DFT results

Calculations on an In atom (bonded to 5 O and 1 H; to 6 O without the defect; 1.95 Å from the defect) at an O vacancy holding one H (charge +1; as H on metal; the missing O was bonded to 3 In; nearest metals In at 2.1 Å, In at 2.2 Å, In at 2.3 Å, In at 3.1 Å and In at 3.2 Å) in amorphous In2O3 with LAK on r2SCAN geometries (remark: such values missed their lab check, which had only other elements; a learned potential made the glass; the sign means little, as η is near 1) yield a ¹¹⁵In quadrupolar coupling constant C_Q of -87 MHz. Calculations on a Zn atom (bonded to 4 O; to 5 O without the defect; 2.33 Å from the defect) at an O vacancy with one H 3.7 Å away (charge -1; as H on metal; the missing O was bonded to 1 In, 1 Ga and 2 Zn; the metals nearest to the vacant site are Zn at 1.6 Å, In at 2.0 Å, In at 2.2 Å, Zn at 2.3 Å and Ga at 3.0 Å) in amorphous In-Ga-Zn-O (In:Ga:Zn = 4:2:3) with r²SCAN (remark: such values missed their lab check; a learned potential made the glass; it may ionize in a larger cell; metals trap two of the electrons, and in HSE06 such forms are almost never as stable as charge +1) yield a C_Q (e²qQ/h) of ⁶⁷Zn of 15.8 MHz and an electric field gradient asymmetry parameter of 0.85. Calculations on N$_{2}$H$_{4}$ on free-standing monolayer MoS$_{2}$ with 1/16 of the top-layer S atoms removed (coverage 0.72 per nm², intact) with ωB97M-V//r2SCAN+rVV10 (remark: not checked against measurements) yield an adsorbate binding energy E$_{b}$ (more negative = stronger binding) of -0.42 eV. Calculations on an O atom (bonded to 1 Ga and 3 Zn; 2.92 Å from the defect) at interstitial H (charge -1; as a hydroxyl; nearest metals Zn at 2.2 Å, Zn at 2.5 Å, Ga at 2.7 Å, Ga at 2.8 Å and Ga at 3.0 Å) in amorphous Ga-Zn mixed oxide with a molar Ga-to-Zn ratio of 1:1 with HSE06 on r2SCAN geometries (remark: such values missed their lab check; a learned potential made the glass; metals trap two of the electrons) yield a ¹⁷O quadrupolar coupling constant C_Q of 2.97 MHz.